First-principles data

orthorhombic ZnSb in Pbca / optB86b-vdW / heat of formation: 0.0 eV/atom [experimental value: formation enthalpy = -3.5 kcal/mol (298 K)]